| Compound | Theory | Remark | Result |
|---|---|---|---|
| the gas-phase reaction Nb(OMe)5 + NH3 → Nb(NH2)(OMe)4 + MeOH | transition-state theory on PBE0-D3(BJ) | not checked against measurements; the saddle lies below the separated products; the barrier from the reactants' complex may be much higher | log10 k_eff (s⁻¹) per molecule at 100 Pa co-reactant pressure and 200 °C 0.4; log10 k_eff (s⁻¹) per molecule at 100 Pa co-reactant pressure and 300 °C 0.6; log10 k_eff (s⁻¹) per molecule at 100 Pa co-reactant pressure and 400 °C 0.8 |
| gas-phase reaction Sn(OMe)4 + HF → SnF(OMe)3 + MeOH | transition-state theory on r2SCAN-D4//PBE0-D3(BJ) | not checked against measurements; the saddle lies below the separated products; the reactants first form a complex; the barrier from the reactants' complex may be much higher | log10 k_eff (s⁻¹) per molecule at 100 Pa co-reactant pressure and 400 °C 6.5 |